Simulation summary

Compound  Space group  System  Method  Average distance from Ni to its 12 nearest neighbors [Å]
PdNiCo₆  Pmm2  SL with (m, n) = (1, 1)  DFT-PBEsol  2.469